Calculated properties

the gas-phase dissociative ionization e⁻ + OsOF4 → OsF4 + O⁺ + 2 e⁻ | PBE0-D3(BJ)//ωB97X-D3(BJ) (remark: not checked against measurements; a ground state's spin is unsure) | thermochemical onset at 0 K 18.42 eV
dissociative electron attachment to gas-phase AsOCl yielding AsCl⁻ + O | PBE0-D3(BJ)//ωB97X-D3(BJ) (remark: not checked against measurements) | thermochemical onset at 0 K 3.74 eV
dissociative ionization of gaseous PdI2 into PdI + I⁺ + 2 e⁻ by electron impact | ωB97M-V//ωB97X-D3(BJ) (remark: not checked against measurements; includes a large, rough spin-orbit shift) | thermochemical onset at 0 K 11.64 eV
neutral loss of SH on electron ionization of gaseous Ti(SH)2 (products: Ti(SH)⁺ + SH + 2 e⁻) | PBE0-D3(BJ)//ωB97X-D3(BJ) (remark: not checked against measurements) | thermochemical onset at 0 K 10.40 eV
the gas-phase dissociative ionization e⁻ + Ta(NtBu)F3 → Ta(NtBu)F2⁺ + F + 2 e⁻ | r2SCAN-D4//ωB97X-D3(BJ) (remark: not checked against measurements) | thermochemical onset at 0 K 14.32 eV
the gas-phase dissociative electron attachment e⁻ + SeH(NMe2) → SeH + NMe2⁻ | r2SCAN-D4//ωB97X-D3(BJ) (remark: not checked against measurements) | thermochemical onset at 0 K 1.42 eV
electron-induced dipolar dissociation of gaseous SiH2FBr into Br⁻ and SiH2F⁺ | ωB97M-V//ωB97X-D3(BJ) (remark: not checked against measurements) | thermochemical onset at 0 K 8.84 eV
dissociative electron attachment to gas-phase Te(CF3)Cl forming CF3⁻ and TeCl | ωB97M-V//ωB97X-D3(BJ) (remark: not checked against measurements) | thermochemical onset at 0 K 0.26 eV
gas-phase dissociative ionization e⁻ + GeCp(OH) → GeCp⁺ + OH + 2 e⁻ | CCSD(T)//ωB97X-D3(BJ) (remark: not checked against measurements) | thermochemical onset at 0 K 9.41 eV
gas-phase dissociative ionization e⁻ + MoCpCl(CO)3 → MoCpCl(CO)2 + CO⁺ + 2 e⁻ | ωB97M-V//ωB97X-D3(BJ) (remark: not checked against measurements; a ground state's spin is unsure) | thermochemical onset at 0 K 15.37 eV
the gas-phase ion-pair formation e⁻ + Ge(SiH3)4 → Ge(SiH3)3⁻ + SiH3⁺ + e⁻ | CCSD(T)//ωB97X-D3(BJ) (remark: not checked against measurements) | thermochemical onset at 0 K 8.56 eV
the gas-phase ion-pair formation e⁻ + SiF(SH) → SiF⁺ + SH⁻ + e⁻ | B2GP-PLYP-D3(BJ)//ωB97X-D3(BJ) (remark: not checked against measurements) | thermochemical onset at 0 K 8.84 eV
dissociative electron attachment to gas-phase Ta(SiH3)F4 forming SiH3⁻ and TaF4 | r2SCAN-D4//ωB97X-D3(BJ) (remark: not checked against measurements) | thermochemical onset at 0 K 0.95 eV
dissociative electron attachment to gas-phase MoH2Cl4 yielding MoH2Cl3⁻ + Cl | CCSD(T)//ωB97X-D3(BJ) (remark: not checked against measurements; a large triples correction; the neutral has a lower form) | thermochemical onset at 0 K -0.71 eV
the gas-phase dissociative ionization e⁻ + TiBr3 → TiBr2 + Br⁺ + 2 e⁻ | CCSD(T)//ωB97X-D3(BJ) (remark: not checked against measurements) | thermochemical onset at 0 K 15.50 eV
gas-phase dissociative ionization e⁻ + Sb(SiMe3) → Sb⁺ + SiMe3 + 2 e⁻ | r2SCAN-D4//ωB97X-D3(BJ) (remark: not checked against measurements; an atom's spin-orbit lowering may be too small) | thermochemical onset at 0 K 11.13 eV
electron-induced dipolar dissociation of gaseous Ta(O)H into H⁻ and TaO⁺ | r2SCAN-D4//ωB97X-D3(BJ) (remark: not checked against measurements; a ground state's spin is unsure) | thermochemical onset at 0 K 9.85 eV
dissociative attachment process e + NH2Br → Br⁻ + NH2 in the gas phase | CCSD(T)//ωB97X-D3(BJ) (remark: not checked against measurements) | thermochemical onset at 0 K -1.15 eV
electron-induced dipolar dissociation of gaseous ZrClBr2 into Cl⁻ and ZrBr2⁺ | CCSD(T)//ωB97X-D3(BJ) (remark: not checked against measurements) | thermochemical onset at 0 K 8.90 eV
the gas-phase dissociative ionization e⁻ + AcOtBu → (CH3)3COC(O)CH2 + H⁺ + 2 e⁻, parent molecule: tert-butyl acetate | r2SCAN-D4//ωB97X-D3(BJ) | thermochemical onset at 0 K 17.56 eV
the gas-phase dissociative ionization e⁻ + SbH2(NCO) → SbH(NCO)⁺ + H + 2 e⁻ | CCSD(T)//ωB97X-D3(BJ) (remark: not checked against measurements) | thermochemical onset at 0 K 10.94 eV
neutral loss of CH3 on electron ionization of gaseous CF3CF2CH3 (products: C2F5⁺ + CH3 + 2 e⁻), parent molecule: 1,1,1,2,2-pentafluoropropane | ωB97M-V//ωB97X-D3(BJ) | thermochemical onset at 0 K 13.42 eV
dissociative attachment process e + RuOBr3 → O⁻ + RuBr3 in the gas phase | PBE0-D3(BJ)//ωB97X-D3(BJ) (remark: not checked against measurements) | thermochemical onset at 0 K 2.72 eV
dissociative electron ionisation of an isolated COS molecule into CS⁺, atomic oxygen and 2 outgoing electrons | B2GP-PLYP-D3(BJ)//ωB97X-D3(BJ) (remark: not checked against measurements; spin-contaminated) | thermochemical onset at 0 K 18.42 eV